crystal & case & method & remark & result \\
\hline
gas-phase ion-pair formation e⁻ + MnCp(CO)(CNMe) → Mn(CO)(CNMe)⁺ + Cp⁻ + e⁻ & CNMe: methyl isocyanide & PBE0-D3(BJ)//ωB97X-D3(BJ) & not checked against measurements; a ground state's spin is unsure & thermochemical threshold at 0 K 7.07 eV \\
the reaction Si2Cl6* → SiCl2SiCl3* + Cl* on Si-terminated TaSi2(10-12) precovered with 11.8 Si per nm² & 1.53 nm² cell & optB88-vdW//rev-vdW-DF2 & the same calculation in rev-vdW-DF2 missed its lab check on clean surfaces' barriers & forward activation barrier from the adsorbed reactant 0.70 eV; saddle-point energy with respect to the gaseous reactant -0.17 eV; E_TS(covered) − E_TS(clean), both relative to the gas phase 0.14 eV \\